DFT results

According to r2SCAN, the scandium indium aluminum oxide ScInAl2O6 (P-3m1) has a bulk elastic modulus of 209 GPa.